First-principles data

| Crystal | Space group | System | Method | Vacuum work function [eV] |
|---|---|---|---|---|
| Ga₂Ni₂Ge | P-3m1 | (10-10) surface plane, spin-paired calculation | DFT (r2SCAN) | 4.74 |
| TaHfBa₂O₆ | Fm-3m | (1 1 0) surface plane | DFT (r2SCAN) | 3.52 |
| GaV₃C | Cmcm | (0 1 0) surface plane | DFT (r2SCAN) | 4.62 |
| HoErTaB6 | P-6m2 | (11-21) surface | r2SCAN+rVV10 | 3.74 |
| Ti₆CN₃ | P2₁/m | (1 0 -1) surface plane | DFT (r2SCAN) | 3.35 |
| Ra₂P | I-42d | (0 0 1) surface plane | r2SCAN+D4 | 2.26 |
| potarite (PdHg) | P4/mmm | (211) surface | DFT (r2SCAN) | 4.49 |
| CrB-type IrTh | - | (1 1 1) surface plane | DFT (r2SCAN) | 3.36 |
| AlZr₃Ge₂Si₃ | Cmcm | (0 2 1) surface plane | DFT (r2SCAN) | 4.34 |
| AlZnZrGe | I-4m2 | (1 1 2) surface plane | DFT (r2SCAN) | 3.81 |
| Ti₂BO | I4₁/amd | (0 0 1) surface plane | DFT (r2SCAN) | 2.11 |
| Ru₃LaB₂ | P6/mmm | (30-31) surface plane | DFT (r2SCAN) | 3.26 |
| L21 AlHfPd₂ | - | (3 3 1) surface plane | DFT (r2SCAN) | 4.38 |
| ReWTa₄B₄ | P4/m | (2 0 1) surface plane | DFT (r2SCAN) | 4.61 |
| RhPtO₄ | P2/m | (1 0 1) surface plane | DFT (r2SCAN) | 6.82 |
| Ti2Fe3Zn | P-3m1 | (02-21) surface | DFT (r2SCAN) | 3.39 |